Calculated properties

According to HSE, Sn2ZrS4Te2 [P-3m1, #164] (pressure: 6 GPa) has a calculated bandgap of 0.00 eV.